DFT results

formula & case & theory & ground-state partial charge on Ru from Bader analysis [e] & net Bader charge of the core-ionized ruthenium atom, core-hole charge included [e] \\
\hline
pristine Ru(0001) & surface Ru atom (bonded to 9 Ru, and to O of the adsorbate; 0.1 Å above the adsorbate-free surface's top heavy atom) beside intact adsorbed acetic acid, surface coverage 0.99 nm⁻² & r2SCAN on r2SCAN+rVV10 geometries & 0.14 & -0.14 \\